Simulation summary

[r²SCAN] ordered Mg0.5Zn2.5Zr2 (P4/mmm): bulk modulus = 97 GPa
[r2SCAN+rVV10] AgHI (C2/m): theoretical Eg = 2.56 eV
[r²SCAN] RbPt3 (Pmmn): Pt 5d PDOS at EF (states/eV/Pt atom) = 0.66
[r2SCAN+rVV10] Gd2TeSe2 (Immm): energy offset ΔE to the next same-spin valence band = 0.00 eV
[r²SCAN] VIrB3 (Cmcm), Ir-193 Moessbauer spectrometry: isomer shift at Ir nuclei with respect to a metallic Ir absorber = -0.88 mm/s
[r²SCAN] La2CoGa10 (I4/mmm): average volume per atom = 18.9 Å³ per atom
[r2SCAN+rVV10 shifted to the HSE06 gap] Pb4PoS3 (Amm2): n∞ = 4.03, electronic part of the relative permittivity (εel) = 16.2, n(589 nm) = 5.35, double refraction at long wavelengths = 0.064, birefringence at 589 nm = 0.422, absorption threshold for vertical transitions at α = 1 μm⁻¹ = 1.08 eV
[r²SCAN] Sc4MgRh2Zn (R-3m): formation enthalpy = -0.59 eV atom⁻¹
[r²SCAN] Pd4Si (Cmmm): absorption cross section per particle volume (C_abs/V) for a small sphere immersed in water, 400 to 700 nm = 18 μm²/μm³, absorption cross section per particle volume (C_abs/V) for a small sphere immersed in water, 700 to 1350 nm = 6.2 μm²/μm³
[r²SCAN] V2W2Al (C2/m): mean net atomic charge of V from Bader analysis = 0.52 e, mean net atomic charge of W from Bader analysis = -0.72 e, mean net atomic charge of Al from Bader analysis = 0.41 e
[r2SCAN+U] K2Fe(HPO4)(H2PO4)F2 (P21): average volume per atom = 12.0 Å³ per atom
[r²SCAN] Rh2IrIn4 (R-3m): indium 5p occupation number per atom = 2.0, occupied In 5p band centre relative to EF = -3.67 eV
[r²SCAN] NiV2S4 (C2/m): nickel 3d occupation number per atom = 8.5, occupied Ni 3d band centre relative to EF = -2.67 eV, vanadium 3d occupation number per atom = 3.7, occupied V 3d band centre relative to EF = -2.30 eV, sulfur 3p occupation number per atom = 4.7, occupied S 3p band centre relative to EF = -3.88 eV
[r²SCAN] La2Ni2Ga3 (C2/m): gallium 4s occupation number per atom = 1.1, occupied Ga 4s band centre relative to EF = -6.66 eV, gallium 4p occupation number per atom = 2.2, occupied Ga 4p band centre relative to EF = -2.91 eV
[r²SCAN] K2NaPbF8 (P2/m): fluorine 2p occupation number per atom = 5.6, centre of gravity of the occupied F 2p states with respect to the top of the valence band = -1.05 eV
[r²SCAN] Fe2Co (I4/mmm): absorptive part of the interband relative permittivity at 3 eV = 16, absorptive part of the interband relative permittivity at 5 eV = 5.0
[r²SCAN] Sr4Cu3Zn (Pmm2): Sr 4d PDOS at EF (states/eV/Sr atom) = 0.69, Cu 3d PDOS at EF (states/eV/Cu atom) = 0.058, Zn 3d PDOS at EF (states/eV/Zn atom) = 0.007
[r2SCAN+U+rVV10] MgMn2I6 (C2/m): Mn NQCC (absolute value) = 0.278 MHz, highest zero-field quadrupole resonance frequency of the Mn nuclei = 0.082 MHz
[r²SCAN] Sc2As (Pnma): Sc 3d PDOS at EF (states/eV/Sc atom) = 0.65, As 4s PDOS at EF (states/eV/As atom) = 0.010, As 4p PDOS at EF (states/eV/As atom) = 0.056
[r2SCAN+rVV10] Zr2SbSe2 (R-3m): average imaginary part of the interband relative permittivity (800–2500 nm) = 16
[r²SCAN] CsFeHfS3 (P-1): electron effective mass along a = 0.61 m₀, effective electron mass along a direction 6° from [010] = 4.4 m₀, electron effective mass along a direction 6° from the reciprocal axis c* = 29 m₀
[r²SCAN] LaUZn2Sb2O2 (P4mm), Sb-121 Moessbauer spectrometry: average Mössbauer isomer shift (IS) referenced to InSb = 0.88 mm/s
[r²SCAN] La3Pt4Zn2 (C2/m): unscreened Drude plasma frequency ħω_p = 3.53 eV, unscreened plasma energy (minimum over polarisation directions) = 2.85 eV, lowest plasmon frequency = 12.47 eV, localized surface plasmon resonance quality factor −ε1/ε2 at 633 nm = 0.10, solar energy absorption of an opaque layer = 44 %, visible light transmission (VLT) through a 10 nm film = 35 %
[HSE06] SrThS3 (Pnma): theoretical Eg = 2.84 eV
[r2SCAN+rVV10] CsLuUS5 (Cmcm): average volume per atom = 26.7 Å³ per atom
[r2SCAN+U] Na2FeGeF6 (P1): me* (DOS) = 1.1 m₀, 300 K effective density of conduction-band states NC = 3.1e+19 cm⁻³, E(next same-spin CB) − E(lowest CB) = 0.28 eV, DOS effective mass m*_DOS (holes) = 32 m₀, effective DOS Nv (T = 300 K) = 4.5e+21 cm⁻³, energy offset ΔE to the next same-spin valence band = 0.91 eV
[r²SCAN] BaSrPd2As4 (Amm2): arsenic 4p occupation number per atom = 3.8, occupied As 4p band centre relative to EF = -3.13 eV
[r2SCAN+rVV10] SrAg3Se3 (R-3): worst-axis resistivity scaling figure of merit ρ0 × λ = 33.6 ×10⁻¹⁶ Ω m²
[r2SCAN+rVV10] Fr3MnH5 (I4/mcm): energy above hull (E_hull) = 0.0 meV per atom, crystal density = 5.50 g cm⁻³, formation enthalpy with spin-orbit coupling = -0.236 eV atom⁻¹
[r²SCAN] AuSbAs2 (R3m): average volume per atom = 21.5 Å³ per atom
[r²SCAN] Mg8Ir2Pt (Immm): absorptive part of the interband relative permittivity at 3 eV = 10, absorptive part of the interband relative permittivity at 5 eV = 3.4
[r2SCAN + SOC] KCuP2Se5 (P21/c): spin-splitting energy ΔE (VB) = 0.00 meV, spin-splitting coefficient αVB = 0.00 eV Å, energy separation of the spin-split conduction bands = 0.00 meV, conduction-band spin-splitting coefficient α = 0.00 eV Å